{"compound": "cubic Mn-Pt compound MnPt₃", "space_group": "Pm-3m, cubic", "system": "lattice parameters set to MnCo₃ values", "method": "DFT-LDA", "remark": "doubtful", "average Fermi velocity [10⁵ m/s]": 4.201}
{"compound": "L10 NiCu", "system": "(100) in-plane biaxial strain of +3%", "method": "DFT-LDA", "average Fermi velocity [10⁵ m/s]": 2.938, "E(ε) − E(0) [meV per atom]": 21.16, "average in-plane normal stress (+ tensile, − compressive) [GPa]": 10.20}
{"compound": "hcp platinum", "system": "(0001) in-plane biaxial strain of +4.5%", "method": "GGA-PBE", "average Fermi velocity [10⁵ m/s]": 2.643, "average in-plane normal stress (+ tensile, − compressive) [GPa]": 8.729}
{"compound": "orthorhombic platinum nickel sulfide PtNiS₂", "space_group": "Pmmm, orthorhombic", "system": "(001) in-plane biaxial strain of -3%", "method": "GGA-PBE", "remark": "doubtful", "average Fermi velocity [10⁵ m/s]": 2.899}
{"compound": "cubic Ta-Mo-Li compound Ta₂MoLi", "space_group": "Fm-3m, cubic", "system": "lattice parameters set to Ta₂MoZn values", "method": "GGA-PBEsol", "remark": "doubtful", "average Fermi velocity [10⁵ m/s]": 3.639}
{"compound": "trigonal PdTeSe", "space_group": "P3m1, trigonal", "system": "(0001) in-plane biaxial strain of +3%, no out-of-plane cell relaxation", "method": "GGA-PBE", "remark": "doubtful", "average Fermi velocity [10⁵ m/s]": 5.719}
{"compound": "tetragonal ZnSiSb₂", "space_group": "P4/mmm, tetragonal", "method": "PBE+SOC", "remark": "doubtful", "average Fermi velocity [10⁵ m/s]": 10.21}
{"compound": "L12 NiAu₃", "method": "GGA-PBEsol", "average Fermi velocity [10⁵ m/s]": 4.970, "G_Hill [GPa]": 29.53, "Young's modulus (Voigt–Reuss–Hill average) [GPa]": 84.09, "C11 [GPa]": 206.3, "C12 [GPa]": 172.5, "C44 [GPa]": 42.88}
{"compound": "α-Zr", "space_group": "P63/mmc", "system": "+1.5% biaxial strain in the (10-10) plane", "method": "PW91+SOC", "remark": "doubtful", "average Fermi velocity [10⁵ m/s]": 2.846}
{"compound": "trigonal gold aluminum oxide AuAlO₂", "space_group": "P3m1, trigonal", "method": "r2SCAN+rVV10", "average Fermi velocity [10⁵ m/s]": 1.382}
{"compound": "hexagonal tungsten phosphide (WP)", "space_group": "P6₃mc, hexagonal", "method": "PW91", "remark": "doubtful", "average Fermi velocity [10⁵ m/s]": 4.406}
{"compound": "rhombohedral PtCoOSe", "space_group": "R3m, rhombohedral", "system": "+0.75% [1-100] uniaxial strain", "method": "r²SCAN", "average Fermi velocity [10⁵ m/s]": 4.271}
{"compound": "tetragonal tin cadmium selenide SnCdSe₂", "space_group": "P4/mmm, tetragonal", "system": "+1.2% [001] uniaxial strain", "method": "MS2", "remark": "doubtful", "average Fermi velocity [10⁵ m/s]": 6.784}
{"compound": "trigonal AgGaOS", "space_group": "P3m1, trigonal", "method": "GGA-PBEsol", "remark": "doubtful", "average Fermi velocity [10⁵ m/s]": 2.593}
{"compound": "trigonal gold bismuth selenide AuBiSe₂", "space_group": "P3m1, trigonal", "system": "lattice parameters set to AuBiS₂ values", "method": "DFT-LDA", "remark": "doubtful", "average Fermi velocity [10⁵ m/s]": 3.545}
{"compound": "simple cubic antimony", "method": "SCAN", "average Fermi velocity [10⁵ m/s]": 16.67}
{"compound": "Sn2NTe", "space_group": "Pmm2", "method": "GGA-PBEsol", "remark": "doubtful", "average Fermi velocity [10⁵ m/s]": 6.930}
{"compound": "cubic Au-Cd compound AuCd", "space_group": "Pm-3m, cubic", "system": "lattice parameters set to AuZn values", "method": "BLYP", "remark": "doubtful", "average Fermi velocity [10⁵ m/s]": 16.27}
{"compound": "trigonal tungsten molybdenum nitride WMoN₂", "space_group": "P3m1, trigonal", "system": "(10-10) in-plane biaxial strain of +3%, no out-of-plane cell relaxation", "method": "GGA-PBE", "remark": "doubtful: the k-mesh, or the interpolation on it, may be too coarse", "average Fermi velocity [10⁵ m/s]": 3.241}
{"compound": "tetragonal silver scandium oxide AgScO₂", "space_group": "P4/mmm, tetragonal", "method": "r²SCAN", "average Fermi velocity [10⁵ m/s]": 2.127}
{"compound": "cubic titanium trialuminide (TiAl₃)", "space_group": "Pm-3m, cubic", "system": "lattice parameters set to HfAl₃ values", "method": "GGA-PBEsol", "remark": "doubtful", "average Fermi velocity [10⁵ m/s]": 4.916}
{"compound": "NiAs-type zirconium monotelluride", "method": "GGA-PBEsol", "remark": "doubtful", "average Fermi velocity [10⁵ m/s]": 3.400}
{"compound": "trigonal zirconium molybdenum nitride ZrMoN₂", "space_group": "P-3m1, trigonal", "system": "(11-20) in-plane biaxial strain of +1%", "method": "optB86b-vdW", "remark": "doubtful", "average Fermi velocity [10⁵ m/s]": 3.431}
{"compound": "CuHf", "space_group": "Pm-3m", "method": "revPBE", "average Fermi velocity [10⁵ m/s]": 3.053, "degree of spin polarisation around EF [%]": 10.46, "max. atomic spin moment ms [μ_B]": 0.288}